Simulation summary

Ag2MgGeO4 in Pmn21, orthorhombic by HSE -> computed band gap 2.16 eV
HfRh2 in Cmmm, orthorhombic by phonons alone in r2SCAN, at 300 K -> mean free path of electrons at 300 K in r2SCAN 8.6 nm